Calculated properties

We ran r²SCAN + SOC on α-strontium orthophosphate in R-3m and found that its valence spin splitting is 0.00 meV, its valence spin splitting coefficient α is 0.00 eV Å, its conduction spin splitting is 0.00 meV and its conduction spin splitting coefficient α is 0.00 eV Å.
When SnBi3 in R-3m is calculated with r²SCAN+rVV10, the field gradient Vzz (Sn) is 2.56 ×10²¹ V/m², the field gradient's asymmetry (Sn) is 0.00, the field gradient Vzz (Bi) is -14.1 ×10²¹ V/m², the field gradient's asymmetry (Bi) is 0.04, the quadrupole coupling size (Bi) is 144 MHz and the highest NQR line (Bi) is 24.0 MHz.
We ran r²SCAN on Ni4GaGe3 in Cm and found that its colour CIELAB (L*) is 77, its colour CIELAB (a*) is 1, its colour CIELAB (b*) is 7 and its colour CIELAB (C*) is 7.
When CsGaNpBr6 in P312 is calculated with r²SCAN+rVV10, the electron mass (in the ab plane) is 34 m_e and the electron mass (along c) is 21 m_e.
When Sr2HfTcO6 in Fm-3m is calculated with r²SCAN, the mean spins with what they induce (Tc) is 2.89 μB.
When FeCo7 in Cmmm is calculated with r²SCAN, the resistivity times mean free path along worst axis is 9.07 ×10⁻¹⁶ Ω m² and the spin polarisation of current is 59 %.
We ran HSE06 on RbLi(NO3)2 in C2/c and found that its calculated band gap is 5.33 eV.
We ran r²SCAN+U+rVV10 on NaTl3Fe2Cl8 in C2 and found that its hole mass (along b) is 35 m_e.
When Ba6RhBi2 in P2_1/c is calculated with r²SCAN+rVV10, the volume is 44.6 Å³/atom.
When ScNi4B4 in P42/nmc is calculated with r²SCAN, the absorption of a small sphere in water (400 to 700 nm) is 21 μm²/μm³ and the absorption of a small sphere in water (700 to 1350 nm) is 5.9 μm²/μm³.
We ran r²SCAN on ErPtIn in P-62m and found that its states at Fermi level with spin-orbit coupling is 0.69 per eV per atom.
When ordered Sr0.5Ca0.5S in R-3m is calculated with r²SCAN+rVV10, the bulk modulus is 58 GPa.
We ran r²SCAN+rVV10 on K2InSb in Pbcm and found that its interband ε2 (0.5 eV) is 8.3, its interband ε2 (0.75 eV) is 6.5, its interband ε2 (1 eV) is 7.7, its interband ε2 (1.25 eV) is 6.8, its interband ε2 (1.5 eV) is 7.9 and its interband ε2 (2 eV) is 7.9.
We ran r²SCAN on Mg6IrAu5 in Cmmm and found that its resistivity times mean free path along worst axis is 12.1 ×10⁻¹⁶ Ω m².
When Ba2AlSbTe5 in Cmc2_1 is calculated with r²SCAN+rVV10 shifted to the HSE06 gap, the refractive index at 589 nm (along a) is 4.40, the refractive index at 589 nm (along b) is 3.70 and the refractive index at 589 nm (along c) is 3.93.
We ran r²SCAN+rVV10 on BSeS in P-1 and found that its bulk modulus is 16 GPa.
When Pt7InSn2Bi2 in I4/mmm is calculated with r²SCAN, the field gradient Vzz (Sn) is -21.1 ×10²¹ V/m², the field gradient's asymmetry (Sn) is 0.00, the field gradient Vzz (Bi) is -9.82 ×10²¹ V/m², the field gradient's asymmetry (Bi) is 0.00, the quadrupole coupling size (Bi) is 100 MHz and the highest NQR line (Bi) is 16.7 MHz.
We ran r²SCAN on Mg2Rh5PtB2 in P4/mbm and found that its formation energy is -0.48 eV/atom.
When RbTlAsS3 in C2/m is calculated with r²SCAN+rVV10, the nearest neighbours (As–S) is 2.14 Å, the nearest neighbours (Tl–S) is 2.95 Å and the nearest neighbours (Rb–S) is 3.33 Å.
When CaLaCu2 in P2_1/m is calculated with r²SCAN, the width of hyperbolic range is 0.00 eV and the mean interband ε2 from 800 to 2500 nm is 38.
We ran r²SCAN on Mg2Ni6BC in Fm-3m and found that its formation energy is -0.17 eV/atom.
We ran r²SCAN+rVV10 shifted to the HSE06 gap on C6H8N10 in P2_1/c and found that its refractive index at 589 nm (at 37° from c) is 1.55, its refractive index at 589 nm (along b) is 1.91 and its refractive index at 589 nm (at 51° from a) is 2.03.
We ran r²SCAN on Y3Cu2Al4 in C2/m and found that its resistivity times mean free path along worst axis is 30.3 ×10⁻¹⁶ Ω m².
When CaIrIn2 in Pnma is calculated with r²SCAN, the states at the Fermi level per eV per atom of its element (Ca 3d) is 0.18, the states at the Fermi level per eV per atom of its element (Ir 5d) is 0.29, the states at the Fermi level per eV per atom of its element (In 5s) is 0.025 and the states at the Fermi level per eV per atom of its element (In 5p) is 0.27.